Simulation summary

Q: What does HSE06-D3(BJ)//r2SCAN+rVV10 give for the etch step (*N)2(*NH)Si(SH) + HCl(g) → (*N)2(*NH)SiCl + H2S(g) (HCl replacing SH) on (0001) surface of β-Si3N4 terminated by NH2 (6.0 nm⁻²) and NH (6.0 nm⁻²) (periodic slab with a lateral area of 1.50 nm²) (remark: not checked against measurements; a proton is already shared or passed in the adsorbed state)?
A: The adsorption energy before reaction (negative if bound) is -1.01 eV.

Task: estimate the rev-vdW-DF2//r2SCAN+rVV10 result for the etch step (*O)3SiF + HF(g) → (*O)2SiF2 + *OH (HF breaking the Si-O back bond; once the site has reacted with 1 HF) on α-quartz SiO2(0001) with a bare, siloxane-reconstructed surface (periodic slab with a lateral area of 1.44 nm²) (remark: not checked against measurements).
Answer: adsorption energy before reaction (negative if bound) -0.29 eV, reaction energy (from the separated reactants to the product) 0.18 eV and reaction energy (from the separated reactants to the product, at the best site found) -0.34 eV

Q: What does RPBE//r2SCAN+rVV10 give for the etch step (*Ge)2(*GeBr)GeBr + Br(g) → Ge-Br-Ge, with the radical bridging the two atoms whose bond has parted (Br• breaking the Ge-Ge dimer bond) on Ge(100)-(2×1), with one Br on each dimer atom (1.28 nm² cell) (remark: not checked against measurements; its electronic state is in doubt; without the halogen atom's spin-orbit coupling)?
A: The adsorption energy before reaction (negative if bound) is 0.28 eV.